Formula & Case & Functional & Remark & Result \\
\hline
amorphous HfO$_2$ (6.7 OH per nm²) after substitution of Cl for OH at 1.7 per nm² & recoil ejection of Hf from the surface, kick along the outward normal to the Hf atom, which has 6 Hf-O and 1 Hf-Cl bonds to the surface and lies 3.57 Å below the highest atom, 1.19 nm² cell at 0 K, one trajectory after a recoil of 12.68 eV, the departing fragment being the kicked atoms with any ligands that hung on them, less any that have broken away & r2SCAN molecular dynamics & may be off, as the trajectory didn't conserve energy well; a learned potential made the glass & backward pull on the departing fragment at 14.8 fs 7.87 eV/Å; backward pull on the departing fragment at 31.3 fs 7.70 eV/Å; backward pull on the departing fragment at 53.8 fs 5.09 eV/Å; backward pull on the departing fragment at 89.8 fs 2.22 eV/Å; backward pull on the departing fragment at 151.3 fs -0.02 eV/Å; backward pull on the departing fragment at 238.3 fs -1.87 eV/Å \\
initially bare Al(100), then modified (added F: 3.1 per nm²) & recoil ejection of AlF from the surface, kick along the outward normal to the group AlF as a whole, which has 3 Al-F bonds to the surface and whose Al lies 1.62 Å below the highest atom, 1.27 nm² cell at 0 K, one trajectory after a recoil of 8.665 eV, the departing fragment being the kicked atoms with any ligands that hung on them, less any that have broken away & r2SCAN molecular dynamics & - & backward pull on the departing fragment at 8.83 fs 5.79 eV/Å; backward pull on the departing fragment at 20.6 fs 6.07 eV/Å; backward pull on the departing fragment at 35.71 fs 5.07 eV/Å; backward pull on the departing fragment at 182.38 fs -4.39 eV/Å; backward pull on the departing fragment at 199.02 fs 4.85 eV/Å; backward pull on the departing fragment at 335.87 fs -0.33 eV/Å \\
initially bare amorphous InGaZnO4, then modified (added HCl: 12.0 per nm²) & recoil ejection of Ga(OH2) from the surface, kick along the outward normal to the group Ga(OH2) as a whole, which has 4 Ga-O bonds to the surface and whose Ga lies 6.90 Å below the highest atom, 1.16 nm² cell at 0 K, one trajectory after a recoil of 20.41 eV, the departing fragment being the kicked atoms with any ligands that hung on them, less any that have broken away & r2SCAN molecular dynamics & may be off, as the trajectory didn't conserve energy well; a learned potential made the glass & backward pull on the departing fragment at 194.66 fs 0.59 eV/Å; backward pull on the departing fragment at 209.63 fs 2.85 eV/Å; backward pull on the departing fragment at 227.03 fs -0.08 eV/Å; backward pull on the departing fragment at 244.05 fs 1.09 eV/Å; backward pull on the departing fragment at 261.06 fs 1.68 eV/Å \\
α-quartz SiO2(0001) with 9.7 F per nm² & recoil ejection of SiF2 from the surface, 17.83 eV kick of the SiF$_2$ group as a whole away from the surface along its normal, attached through 2 Si-O bonds, Si 1.29 Å below the topmost atom, 1.44 nm² cell at 0 K, one trajectory, fragment = kicked atoms with any co-departing ligands, minus dropped ones & r2SCAN molecular dynamics & may be off, as the trajectory didn't conserve energy well & backward pull on the departing fragment at 235.35 fs -0.59 eV/Å; backward pull on the departing fragment at 295.35 fs 0.63 eV/Å; backward pull on the departing fragment at 361.56 fs 0.21 eV/Å \\